Computed values

- trigonal ThGeS [P-3m1], NM calculation: r2SCAN+rVV10 density 7.18 g/cm³, cohesive energy 5.80 eV/atom, states at Fermi level 0.239 per eV per atom; vs observed: ThGeS (tetragonal, P4/nmm): density 8.4 g/cm³ (powder, X-ray density)